Computed values

| Formula | System | Functional | Remark | Ionization energy [eV] |
|---|---|---|---|---|
| PbCl2 (lead(II) chloride) | ultrathin sheet, +1% uniaxial strain along a shortest lattice vector, other dimensions held | PBE | - | 7.44 |
| Bi3SbSe6 | ultrathin sheet | PBEsol | - | 5.70 |
| BiSbTe3 | ultrathin sheet | PBEsol | - | 5.12 |
| SnO2 (stannic oxide) | ultrathin sheet | PBEsol | - | 8.40 |
| AuBr (gold monobromide) | ultrathin sheet | vdW-DF | - | 6.29 |
| WO2 (tungsten dioxide) | ultrathin sheet | rev-vdW-DF2 | - | 6.90 |
| MoSe2 (molybdenum diselenide) | ultrathin sheet, -2.4% uniaxial strain in its plane, at right angles to a shortest lattice vector | HSE03 | - | 5.56 |
| AlNbAs2Br2 | ultrathin sheet, -1.6% biaxial strain in its plane | LDA | doubtful | 5.40 |
| V2Se3Te | ultrathin sheet | PBE | doubtful | 5.04 |
| NiPO3 | ultrathin sheet | WC | not the ground state | 7.24 |
| ZnSn5O6 | ultrathin sheet | PBE | doubtful | 4.73 |
| ZrSe2 (zirconium diselenide) | ultrathin sheet, +1.2% uniaxial strain along a shortest lattice vector | PBEsol | - | 5.53 |
| CdTeMoO6 | ultrathin sheet | PBE0@PBE | - | 9.27 |
| BiInBr6 | ultrathin sheet, +2.4% biaxial strain in its plane | PBE | - | 7.17 |
| WMo2S6 | sheet | PBE | - | 5.87 |
| AgBr (silver(I) bromide) | ultrathin sheet | revTPSS | - | 6.40 |